Within r²SCAN+U+rVV10, MnPO4 (C2/c, no. 15) (remark: the magnetic order is undecided) is found to have a largest atom-resolved magnetic moment of 3.32 μ_B, a magnetisation μ0M of 0.62 T and a min(E_non-FM) − EFM of 0.5 meV per magnetic atom.
FeSbOF6 (Ima2, no. 46) was studied in r²SCAN+U, where its largest atom-resolved magnetic moment equals 4.09 μ_B, its magnetisation μ0M equals 0.00 T and its min(E_non-FM) − EFM equals -1 meV per magnetic atom.
Within DFT (r2SCAN), L10 VPt is found to have a largest atom-resolved magnetic moment of 1.10 μ_B, a magnetisation μ0M of 0.00 T, an abs((N_↑ − N_↓)/(N_↑ + N_↓)) at EF of 0.0 % and a min(E_non-FM) − EFM of -43 meV per magnetic atom.
Within r²SCAN+rVV10, Rb2CoI4 (P2_1/m, no. 11) is found to have a largest atom-resolved magnetic moment of 2.44 μ_B and a magnetisation μ0M of 0.00 T.